Formula  Functional  Theoretical minimum direct band gap [eV]  measured
monazite-type PbCrO4  HSE  2.83  band gap = 2.3 eV